Calculated properties

When MgCd3O4 (Cmmm) is calculated with r²SCAN, the volume per atom is 12.2 Å³ per atom. We ran r²SCAN on the Zr12Au4C9Sb6 (0001) surface (P-31m) and found that its specific surface energy is 0.13 J m⁻². When the CdGeN2 (110) surface (I-42d) is calculated with r²SCAN, the VBM depth below vacuum is 5.77 eV. When Cu3HfTa3O11 (P6_3/m) is calculated with r²SCAN+U, the D_calc is 8.41 g/cm3 and the formation energy with respect to competing phases is 30 meV atom⁻¹.